DFT results

Within DFT-r2SCAN, the Mn-F pair (Mn on Co's site and F off-centre on a vacant Co site) in cobalt (Co) in Fm-3m, no. 225 (108-site supercell, 2.05 Å apart, on lattice sites 2.48 Å apart, sharing 2 host neighbours, F beside 2 Co) is found to have a shortest fluorine-cobalt distance of 2.08 Å and an offset Δr(F) from the lattice site of 0.64 Å.